{"compound": "the gas-phase dissociative ionization e⁻ + SiH3(NMe2) → SiH3 + NMe2⁺ + 2 e⁻", "method": "CCSD(T)//ωB97X-D3(BJ)", "remark": "not checked against measurements; a ground state's spin is unsure; the ion is taken intact, though it has a lower isomer", "thermochemical onset at 0 K [eV]": 12.77}
{"compound": "CrO2⁻ formation by electron attachment to gas-phase CrO2Br with loss of a neutral bromine atom", "method": "ωB97M-V//ωB97X-D3(BJ)", "remark": "not checked against measurements; unsure, as CCSD(T) disagrees", "thermochemical onset at 0 K [eV]": 0.27}
{"compound": "gas-phase dissociative ionization e⁻ + GeMe(OH) → Ge(OH) + CH3⁺ + 2 e⁻", "method": "CCSD(T)//ωB97X-D3(BJ)", "remark": "not checked against measurements", "thermochemical onset at 0 K [eV]": 12.60}
{"compound": "gas-phase DI channel e⁻ + FeBr(CO) → 2e⁻ + Fe(CO)⁺ + Br", "method": "ωB97M-V//ωB97X-D3(BJ)", "remark": "not checked against measurements; unsure, as CCSD(T) disagrees", "thermochemical onset at 0 K [eV]": 10.66}
{"compound": "the gas-phase dissociative ionization e⁻ + AsO2Cl → AsO2⁺ + Cl + 2 e⁻", "method": "r2SCAN-D4//ωB97X-D3(BJ)", "remark": "not checked against measurements", "thermochemical onset at 0 K [eV]": 13.43}
{"compound": "gas-phase dissociative ionization e⁻ + Rh(CO)(CNMe) → Rh(CO) + CNMe⁺ + 2 e⁻", "system": "CNMe: methyl isocyanide", "method": "PBE0-D3(BJ)//ωB97X-D3(BJ)", "remark": "not checked against measurements", "thermochemical onset at 0 K [eV]": 13.05}
{"compound": "gas-phase dissociative electron attachment e⁻ + Se(SMe)2 → Se(SMe) + SMe⁻", "method": "r2SCAN-D4//ωB97X-D3(BJ)", "remark": "not checked against measurements", "thermochemical onset at 0 K [eV]": 0.32}
{"compound": "dissociative ionization of gaseous MoH(CO)4 to MoH(CO)3⁺ + CO + 2e⁻ by electron impact", "method": "B2GP-PLYP-D3(BJ)//ωB97X-D3(BJ)", "remark": "not checked against measurements", "thermochemical onset at 0 K [eV]": 8.87}
{"compound": "dissociative ionization of gaseous Rh(OH)3 to Rh(OH)2⁺ + OH + 2e⁻ by electron impact", "method": "CCSD(T)//ωB97X-D3(BJ)", "remark": "not checked against measurements; some of this molecule's thresholds have a large triples correction; a ground state's spin is unsure", "thermochemical onset at 0 K [eV]": 11.90}
{"compound": "SbHBr⁻ formation by electron attachment to gas-phase SbHBr2 with loss of a neutral bromine atom", "method": "PBE0-D3(BJ)//ωB97X-D3(BJ)", "remark": "not checked against measurements", "thermochemical onset at 0 K [eV]": 1.11}
{"compound": "the gas-phase dissociative ionization e⁻ + Al(iPr)Cl2 → Al(iPr)Cl⁺ + Cl + 2 e⁻", "method": "ωB97M-V//ωB97X-D3(BJ)", "remark": "not checked against measurements", "thermochemical onset at 0 K [eV]": 11.79}
{"compound": "the gas-phase dissociative ionization e⁻ + InCl2(PH3) → InCl(PH3) + Cl⁺ + 2 e⁻", "method": "B2GP-PLYP-D3(BJ)//ωB97X-D3(BJ)", "remark": "not checked against measurements", "thermochemical onset at 0 K [eV]": 14.90}
{"compound": "gas-phase ion-pair formation e⁻ + Ru(MeCp) → Ru⁺ + MeCp⁻ + e⁻", "method": "PBE0-D3(BJ)//ωB97X-D3(BJ)", "remark": "not checked against measurements; an atom's spin-orbit lowering may be too small", "thermochemical onset at 0 K [eV]": 8.79}
{"compound": "the gas-phase dissociative electron attachment e⁻ + AlH2(OEt) → AlH2 + OEt⁻", "method": "B2GP-PLYP-D3(BJ)//ωB97X-D3(BJ)", "remark": "not checked against measurements", "thermochemical onset at 0 K [eV]": 3.35}
{"compound": "gas-phase dissociative ionization e⁻ + Ir(EtCp)(cod) → Ir(EtCp) + cod⁺ + 2 e⁻", "system": "cod: 1,5-cyclooctadiene", "method": "PBE0-D3(BJ)//ωB97X-D3(BJ)", "remark": "not checked against measurements", "thermochemical onset at 0 K [eV]": 13.68}
{"compound": "the gas-phase dissociative ionization e⁻ + Mo(CO)6 → Mo(CO)5⁺ + CO + 2 e⁻", "method": "B2GP-PLYP-D3(BJ)//ωB97X-D3(BJ)", "remark": "not checked against measurements", "thermochemical onset at 0 K [eV]": 10.17}